First-principles data

[r2SCAN ΔSCF on HSE06 geometries] amorphous HfO2 on amorphous SiO2, Hf atom (bonded to 5 O at 1.93 to 2.13 Å; 2.0 Å from the defect's centre; 1.3 Å into the amorphous HfO2 from the interface) at an O vacancy (charge +2; 0.3 Å into the amorphous HfO2 from the interface) in a stack (remark: atoms' shifts narrowly missed their lab check; one small model of the interface; includes a wider rearrangement of the stack; atoms move off their sites; the frozen core made Hf's shifts 21% too large in test molecules): core-level Hf 4f binding-energy shift (relative to the mean line inside the amorphous HfO2 without the defect) = 0.91 eV
[r2SCAN ΔSCF] monoclinic hafnium dioxide [P2_1/c, #14], F_O–Vac_O pair, charge +1, on the O site with 4 Hf at 2.14 to 2.25 Å and the O site with 3 Hf at 2.04 to 2.14 Å, atom: Hf with 5 O at 2.04 to 2.19 Å and 1 F at 2.15 Å, 2.1 Å from the defect (remark: such values missed their lab check, which had only other elements; the frozen core may make Hf's shifts 10 to 20% too large): core-level Hf 4f binding-energy shift (relative to the perfect crystal) = -0.12 eV, initial-state part of the Hf 4f shift (relative to the perfect crystal) = 0.28 eV, final-state (screening) part of the Hf 4f shift (relative to the perfect crystal) = -0.40 eV